At the DFT-r2SCAN level, InNaOSe (space group Pmc21, no. 26) shows an electrons per atom (filled shells, Se 4p) of 4.7 and a band centre from the valence band top (filled shells, Se 4p) of -1.06 eV.